Crystal  Space group  System  Theory  Volume [Å³ per atom]
MgHg$_{4}$Se$_{2}$Te$_{3}$  I-4m2  -  SevenNet-0 (machine-learned potential)  33.6
CaZn2TeO6  R3  -  r2SCAN+D3(BJ)  11.7
TiNb$_{2}$Sb  P4$_{2}$/mmc  -  HSE06  17.9
Pb$_{3}$HfTi$_{2}$O$_{9}$  P4mm  -  MACE-MPA-0 (machine-learned potential)  14.4
BaSrPdGa  R3m  external pressure of 6 GPa  PET-OMAD-S (machine-learned potential)  24.6
CaMg$_{5}$P$_{4}$  P-3m1  (0001)-plane biaxial strain: +1.6%  PBEsol+D3  20.5
Sc2InAlN4  P4mm  -  r²SCAN  11.1
Sr4Ti3O10  I4/mmm  +0.5% biaxial strain in the (001) plane  r²SCAN  12.7
InAlBSb$_{3}$  Pmn2$_{1}$  -  PBEsol  26.5
Ni2AgGa2  P-3m1  -  PET-OMat-S (machine-learned potential)  15.0
Zn$_{2}$Al$_{2}$Se$_{5}$  P-3m1  -  r2SCAN+D3(BJ)  22.1
Ni$_{2}$AuIn  P4/mmm  -  PBEsol  14.1